Computed values

With ωB97X-D3(BJ), we obtain for the gas-phase reaction SiCl3(CH2CH2CH3) + SiH(NH2)3 → SiHCl2(CH2CH2CH3) + SiCl(NH2)3 (second reactant: a molecular model of a hydride on nitride; surface modeled: silicon nitride) an entropy of activation at 298 K and 1 bar (singlet pathway, from separated reactants) of -191.4 J/(mol K) and a ΔE_ZPE (singlet TS minus separated reactants) of 6.3 kJ/mol. With transition-state theory on rev-vdW-DF2//r²SCAN+rVV10, we obtain for the reaction Ru(dmbd)(CO)2* + H2 → Ru(dmbd)(CO)2(H2) (which leaves the surface) on a-TiO₂ substrate with 4.1 OH per nm² after the Ru(DMBD)(CO)₃ precursor has reacted to give surface-bound Ru(DMBD)(CO)₂ and free CO (cell footprint 1.46 nm², gas pressure set to 10 Pa) (remark: not checked against measurements; one patch of a glass that a learned potential made) a kB T² d ln k/dT for the reaction from the adsorbed state at 250 °C of 0.61 eV, a log10 of the rate constant from the adsorbed state in s⁻¹ at 250 °C of 7.0, a log10(k_rev/s⁻¹) at 250 °C of 9.1 and a log10 of the reaction probability at 250 °C of -5.6.